Simulation summary

r²SCAN+rVV10 gives ordered Ga0.5Al0.5S [R3m, No. 160] an E_form of -0.91 eV per atom.

DFT (r2SCAN) predicts that CuH [P63mc] has an E_form of 0.12 eV per atom. In the lab, it shows a formation enthalpy of 5.1 kcal/mol (298 K).

rev-vdW-DF2 predicts that Si(CN2)2 [P-4n2] has an E_form of -0.17 eV per atom.

DFT (r2SCAN) predicts that Tl2Ti2O7 [P2_1/m, No. 11] has an E_form of -2.15 eV per atom.

r²SCAN+rVV10 gives Cs5Ta4ReOF28 [P1] an E_form of -3.35 eV per atom.

DFT (r2SCAN) gives LuReN2 [I-42d, No. 122] an E_form of -0.50 eV per atom.

DFT (r2SCAN) predicts that W2Tc5Ge2 [Cmcm] has an E_form of -0.03 eV per atom.

r²SCAN+rVV10 gives VTcN4H4 [Pbcm, No. 57] an E_form of -0.54 eV per atom.

r²SCANh predicts that Bi2Ti2O7 [Cc, No. 9] has an E_form of -2.42 eV per atom.

DFT-PBEsol gives TlBi2 [P6/mmm, No. 191] an E_form of -0.03 eV per atom.

r²SCAN+rVV10 predicts that LuTe2S [Cmcm, No. 63] has an E_form of -1.14 eV per atom.

DFT (r2SCAN) predicts that Be2SiO4 [Pmn21] has an E_form of -2.94 eV per atom. Measurements on Be2SiO4 (R-3) find a formation enthalpy of -2149.3 kJ/mol (298.15 K).

DFT (r2SCAN) predicts that NaC6 [P6/mmm] has an E_form of 0.01 eV per atom.

r²SCAN+rVV10 predicts that Hg2TeF5 [Fmm2, No. 42] has an E_form of -1.78 eV per atom.

DFT-PBEsol gives RuZn5 [I4/m, No. 87] an E_form of -0.11 eV per atom.

DFT (r2SCAN) predicts that ordered In0.25Ga0.25Al0.5N [P-4m2, No. 115] has an E_form of -0.94 eV per atom.